First-principles data

Within r2SCAN, Ge-doped InAs (F-43m, 5.6×10²⁰ cm⁻³, 3.12% of As sites substituted) (periodic dopant array, charge state q = 0, cell fixed to the undoped r2SCAN+rVV10 lattice, no SOC) (remark: not checked against measurements) is found to have an E_V(doped) − E_V(undoped) with the host cores aligned of 0.109 eV, a spectral weight retained by the valence band edge of 94 %, a Ge character of the VBM of 6.3 %, a shift of the conduction band minimum on doping, referenced to the host atomic cores of 0.078 eV, a spectral weight P_Km(k) of the conduction band edge state of 99 % and a Ge share of the CB edge of 1.4 %. Within HSE06, a vacancy on the Ti sublattice in tetragonal strontium titanium trioxide [I4/mcm, No. 140] (charge -1, spin 1/2, about C1 symmetry, nucleus: O with 1 O at 1.32 Å, 1 Ti at 2.39 Å and 4 Sr at 2.74 to 2.84 Å, 1.32 Å from the atom with the most spin) (remark: this charge is never the stable one; the state is in doubt; some of the distortion may be the host's own; the sign means little, as η is near 1) is found to have a ¹⁷O quadrupole coupling constant of 14.7 MHz and an EFG asymmetry parameter η of 0.95. P21/c ZrO2 containing clusters of neighboring substitutional Si atoms at an overall cation fraction of 12.5% (fully relaxed Zr28Si4O64 supercell) was studied in PBEsol (remark: not checked against measurements), where its orientationally averaged ε_∞ equals 5.05. Within rev-vdW-DF2, the dissociation of HfI2* into HfI* and I* on the Si-terminated HfSi(210) surface (lattice parameters b < c < a) (remark: this method puts whole depositions too far uphill) is found to have an energy change of the surface reaction, each species adsorbed on its own of 1.01 eV. Within HSE06, Cr in an interstitial position in m-zirconium(IV) oxide (remark: a lower state may be missing; less sure for a partly filled d or f shell; a charge may not be stable; the host's gap may be too narrow; this method missed its lab check) is found to have a (+1/0) CTL above the VBM of 4.84 eV, a (+1/0) CTL below the CBM of 0.42 eV, a (0/-1) CTL above the VBM of 5.01 eV and a (0/-1) CTL below the CBM of 0.26 eV. the gas-phase dissociative electron attachment e⁻ + SnPhCl3 → SnCl3⁻ + Ph was studied in r²SCAN-D4//ωB97X-D3(BJ) (remark: not checked against measurements), where its thermochemical reaction threshold ΔE(0 K) equals -1.03 eV. Within rev-vdW-DF2//r²SCAN+rVV10, bis(ethylcyclopentadienyl)ruthenium adsorbed on a full inhibitor layer of butylamine (bound by BuNH2 → C4H11N*; 1.7 per nm²), less one molecule per cell, on amorphous Si3N4 with 4.3 NH2 and 4.3 NH per nm² (1.16 nm² cell) (remark: not checked against measurements; one patch of a glass that a learned potential made; the slab has a lower form) is found to have an E_ads of the molecule (negative = bound) of -0.94 eV. the third transition state in the aqueous cleavage of the Al-N bond of Al(OH)2(H2O)-NHAl(OH)2(H2O) (a cluster model of AlN) by HF2⁻ with NH4⁺ (3 further explicit waters, etchant at 1 mol/L, its parts already together, a path on which the metal first binds the new group; at this point: Al-N breaks) was studied in ωB97M-V/SMD//B3LYP-D4, where its Al(central)–N(leaving) Wiberg index equals 0.07, its central Al atomic charge (IAO) equals 1.53 e and its IAO atomic charge on the departing N atom equals -1.10 e. a bilayer of GaSe-type In2SSe (Se-In-In-S from the bottom) on InSe sliding from AbbA BaaB to AbbA CbbC stacking (stacking sequence read from the bottom up, capital letters denote anions, lattice-matched by strain) was studied in LDA (remark: not checked against measurements; the LDA lacks long-range dispersion), where its interlayer binding energy (in AbbA CbbC stacking) equals 10.21 meV/Å². Si impurity at the coincidence interface of (110)-oriented Mo and (0001)-oriented Ti (substituting on the most open Mo site, one solute atom per 1.05 nm², matched at 15:14 surface cells, rotated by 0.4°, Ti strained by 1.4% and -0.6%) was studied in r2SCAN (remark: not checked against measurements; an idealized interface, with no sites tried inside the Ti; the partner has distorted), where its E_seg vs. substitutional solute in bulk Mo (E_seg < 0: segregation favored) equals -0.26 eV. Within r²SCAN+rVV10, polar Pca2₁ ZrO2 containing Ba on 6.25% of cation sites together with compensating O-site vacancies on 3.12% of O sites (ε_biax = +2%, (001) film, one Zr30Ba2O62 SQS, monodomain, axes: 1 long, 3 along P (P = 0 in fluorite)) (remark: not checked against measurements) is found to have a d33,f along the film normal of -8.57 pm/V. Within r²SCAN+rVV10, the reaction Si-O + H2O → Si-OH + H-O of one molecule with one Si-O bond in Y2Si2O7 with an amorphous structure (at one 1.62 Å bond picked for a low transition state, with the attacked Si bonded to 4 O, and the leaving O to 1 Si and 2 Y at angles of 94° and 126° to the bond, in the product) (remark: a learned potential made the glass; other bonds change too; the attacked bond doesn't fully break) is found to have a Bader charge on the attacked Si atom of 3.23 e, a partial charge (Bader) on the leaving O of -1.46 e, a partial charge (Bader) on the molecule's O of -1.44 e and a Bader charge on the transferred H atom of 0.64 e.